Computed values

Compound, Case, Functional, Remark, Binding energy (positive if bound) relative to 3 separate atoms of interstitial H 7.0 Å into the Si (Fermi level at the VBM of Si) [eV], Binding energy (positive if bound) relative to 3 separate atoms of interstitial H 7.0 Å into the Si (Fermi level at mid-gap of Si) [eV], Binding energy (positive if bound) relative to 3 separate atoms of interstitial H 7.0 Å into the Si (Fermi level at the CBM of Si) [eV]
Si vacancy-3H complex in the near-interface region of SiO2 on Si(001) (model no. 2), 2.7 angstroms inside the silicon from interface 1, HSE06, one site in one model; includes a wider rearrangement of the stack; not checked against measurements, 4.64, 6.11, 5.14